First-principles data

- amorphous oxide with a metal composition of In:Ga:Zn = 4:1:1, Zn atom (bonded to 5 O; 3.39 Å from the defect) at an O vacancy (charge +2; the missing O was bonded to 2 In and 1 Zn; nearest metals In at 2.3 Å, Zn at 2.4 Å, In at 2.6 Å, Zn at 2.9 Å and In at 3.1 Å): r2SCAN meta-GGA (remark: not checked against measurements; a learned potential made the glass; without the cell's charged background, about 0.2 eV higher per unit of positive charge; with the core hole its sign may differ) Zn 1s binding energy shift in the initial-state approximation, relative to the Zn mean in the pristine film -0.36 eV, initial-state chemical shift of the Zn 1s XPS binding energy from the same atom's defect-free value -0.03 eV